Computed values

Crystal & Case & Method & Si(central)–O(leaving) bond length [Å] \\
\hline
second intermediate in the aqueous cleavage of the Si-O bond of Si(OH)3-OAl(OH)3⁻ (a cluster model of a silicate of Al) by acid hydrolysis with H3O⁺ & 3 further explicit waters, etchant at 1 mol/L, associative path; at this point: adduct & B3LYP-D4/C-PCM & 1.860 \\